PtSTe (P3m1), isolated sheet, 1 ML
functional: PBE+D3(BJ)
remark: doubtful
electron affinity χ: 3.9 eV

alpha-MoSi<sub>2</sub> (001) surface (I4/mmm), 7.8 Å thick film
functional: DFT (PBEsol)
surface formation energy: 2.6 J/m2

TiHf2NbC4 (C2/m)
functional: PET-MAD-S 1.6 (machine-learned potential)
G<sub>Hill</sub>: 178.3 GPa
VRH Young's modulus: 429.3 GPa
Poisson's ratio (Hill): 0.204
polycrystalline longitudinal sound velocity: 6.991 km s⁻¹
speed of sound (shear waves, polycrystal): 4.263 km s⁻¹
θ<sub>D</sub>^el: 620.1 K

GaAlPSb (11-20) surface (P3m1), 6.1 Å thick film
functional: hybrid DFT (HSE06)
VBM depth below vacuum: 5.4 eV

NbCo<sub>2</sub> (I4<sub>1</sub>/amd), manganese on the cobalt site (Mn<sub>Co</sub>), 6.25% Mn-doped, under -1% (001) epitaxial strain
functional: DFT (PBE)
density of states N(E) averaged over approximately E<sub>F</sub> ± 0.4 eV: 1.513 states/eV per atom
DOS spin polarization near E<sub>F</sub>: -3.37 %
net spin magnetization integrated over the cell: 4.058 Bohr magnetons
largest atomic spin magnetic moment: 1.542 Bohr magnetons

PbAs2O6 (P-31m)
functional: DFT (PBE)
largest normal-mode wavenumber at the simulation cell's Brillouin-zone center: 693.0 cm⁻¹

PtNiGe (010) surface (Pmmn), 11.0 Å thick film
functional: DFT (r2SCAN)
surface formation energy: 1.6 J/m2

Co<sub>3</sub>Pt<sub>3</sub>Ni<sub>2</sub> (R3m)
functional: DFT (PBE)
enthalpy of formation: 0.0 eV/atom